{"formula": "CaIrMg2", "sg": "Cmcm", "case": "(100) slab, t_film = 10.6 Å", "xc": "DFT-HSE06", "remark": "doubtful", "electronic density of states near the Fermi level (within about 0.2 eV) [states/eV per atom]": 0.427}
{"formula": "TiAuAl", "sg": "I4mm", "case": "(110) surface, 8.3 Å film", "xc": "DFT-PBEsol", "electronic density of states near the Fermi level (within about 0.2 eV) [states/eV per atom]": 0.940}
{"formula": "Nb5V", "sg": "C2/m", "case": "(100) slab, t_film = 19.4 Å", "xc": "DFT-HSE06", "electronic density of states near the Fermi level (within about 0.2 eV) [states/eV per atom]": 1.033}
{"formula": "AlIr2W", "sg": "P4/mmm", "case": "(110) slab, t_film = 6.0 Å", "xc": "DFT-PBEsol", "electronic density of states near the Fermi level (within about 0.2 eV) [states/eV per atom]": 0.764}
{"formula": "CrMn2Si", "sg": "Fm-3m", "case": "(110) slab, t_film = 7.8 Å", "xc": "DFT-PBEsol", "remark": "doubtful", "electronic density of states near the Fermi level (within about 0.2 eV) [states/eV per atom]": 0.905, "electron spin polarization in an energy window around E_F [%]": -29.41, "largest atomic spin magnetic moment [Bohr magnetons]": 1.809}
{"formula": "Co2Ni2Ru", "sg": "C2/m", "xc": "DFT-r2SCAN", "electronic density of states near the Fermi level (within about 0.2 eV) [states/eV per atom]": 1.016, "electron spin polarization in an energy window around E_F [%]": -46.75, "largest atomic spin magnetic moment [Bohr magnetons]": 1.985}
{"formula": "BaGa2Ni", "sg": "R-3m", "xc": "r²SCAN-L", "electronic density of states near the Fermi level (within about 0.2 eV) [states/eV per atom]": 0.783, "average electron speed at the Fermi level [10⁵ m/s]": 4.182}
{"formula": "LaCoIrGe2", "sg": "I-4m2", "xc": "DFT-HSE06", "electronic density of states near the Fermi level (within about 0.2 eV) [states/eV per atom]": 0.261}
{"formula": "Ca3Ga2Ge2", "sg": "Immm", "case": "(010) slab, t_film = 6.7 Å", "xc": "DFT-r2SCAN", "remark": "doubtful", "electronic density of states near the Fermi level (within about 0.2 eV) [states/eV per atom]": 0.465}
{"formula": "Al11Cu", "sg": "C2/m", "case": "(100) slab, t_film = 7.2 Å", "xc": "DFT-r2SCAN", "electronic density of states near the Fermi level (within about 0.2 eV) [states/eV per atom]": 0.406}
{"formula": "CoCu4", "case": "(0001) film, about 10 Å thick ({111} on the underlying cubic axes)", "xc": "DFT-PBEsol", "electronic density of states near the Fermi level (within about 0.2 eV) [states/eV per atom]": 0.563, "electron spin polarization in an energy window around E_F [%]": -37.05, "largest atomic spin magnetic moment [Bohr magnetons]": 1.488}
{"formula": "AlZn", "sg": "P4/mmm", "case": "(110) slab, t_film = 6.0 Å", "xc": "DFT-HSE06", "electronic density of states near the Fermi level (within about 0.2 eV) [states/eV per atom]": 0.361}
{"formula": "Mo8Nb", "sg": "I4/mmm", "xc": "DFT (LDA)", "electronic density of states near the Fermi level (within about 0.2 eV) [states/eV per atom]": 0.548}
{"formula": "AgCo2", "sg": "P-3m1", "case": "(10-10) slab, t_film = 4.5 Å", "xc": "DFT-r2SCAN", "electronic density of states near the Fermi level (within about 0.2 eV) [states/eV per atom]": 0.675, "electron spin polarization in an energy window around E_F [%]": -61.82, "largest atomic spin magnetic moment [Bohr magnetons]": 2.089}
{"formula": "NNi6Zn2", "sg": "Fm-3m", "case": "(111) slab, t_film = 8.3 Å", "xc": "DFT-r2SCAN", "electronic density of states near the Fermi level (within about 0.2 eV) [states/eV per atom]": 0.515}
{"formula": "Fe5GaTi4", "sg": "P4/mmm", "case": "(101) slab, t_film = 11.4 Å", "xc": "DFT-PBEsol", "electronic density of states near the Fermi level (within about 0.2 eV) [states/eV per atom]": 0.529, "electron spin polarization in an energy window around E_F [%]": -12.98, "largest atomic spin magnetic moment [Bohr magnetons]": 2.599}